Computed values

Compound; System; Functional; min. O-Hf bond distance [angstrom]; Longest O-Hf bond distance [angstrom]
hydroxylated monoclinic HfO2(-111) surface (2.3 terminal OH/nm², 2.3 bridging OH/nm²); "surface O atom (bonded to 4 Hf; 2.8 Å below the surface's top heavy atom; one of 6 alike)"; r²SCAN+rVV10; 2.13; 2.20